Simulation summary

PbZn4Se5 (I4/mmm); GGA-PBEsol (remark: doubtful); DOS near E_F (about ±0.2 eV) 0.177 states/eV per atom
Sr2MnO3Cl (P4/nmm), spins alternating (100) planes; rSCAN; maximum site-projected spin moment 3.623 μ_B
trirutile-type Li2TiF6, (001)-plane biaxial strain: -4.5%, cell clamped out of plane; GGA-PBEsol; mean NN distance 1.867 Å; distance from titanium to the closest atom in its first coordination shell 1.849 Å; d_max from Ti to its first coordination shell 1.866 Å
NbPCl (P-6m2, No. 187), 1.5 GPa; PBE+D3(BJ); average volume per atom 17.9 Å³ per atom